{"formula": "cubic Ta", "sg": "Im-3m", "case": "in tension along [221], other stresses relaxed", "xc": "r²SCAN", "remark": "past the first instability in r2SCAN", "shortest Ta–Ta bond length at peak stress among bonds present in the unstrained crystal [Å]": 2.77, "max. Ta-Ta interatomic distance at max. stress (zero-strain neighbor list) [Å]": 3.70}